Simulation summary

Crystal, Symmetry, System, Theory, Direction-averaged surface stress (tensile positive) [N/m]
(110) HoAu₄ surface, I4/m, "outermost layer Au, subsurface Au and Ho", DFT-r2SCAN, 1.3
(101) TiFePt₂ surface, I4/mmm, "outermost layer half a plane of Ti, subsurface Pt", DFT-r2SCAN, 2.3
(101̄1) MnAl₂Si surface, P6₃/mmc, "outermost layer Al, subsurface AlSi", DFT-r2SCAN, 1.4
(110) half-Heusler YbPdBi surface, -, "outermost layer YbPdBi, subsurface YbPdBi", r2SCAN+rVV10, 0.8
Ba2PdF6, Cmce, "(100) surface, ending in half a plane of Pd over 2 F", DFT-r2SCAN, -0.8
(101̄0) LaNiSb surface, P6₃/mmc, "outermost layer NiSb, subsurface 2 La", DFT-r2SCAN, -0.5
TbMgCo4, F-43m, "(110) surface, ending in half a plane of Co over TbMgCo2", DFT-r2SCAN, 1.7
(001) TmNiGa₂ surface, Cmcm, "outermost layer Ga, subsurface TmNi", DFT-r2SCAN, 1.6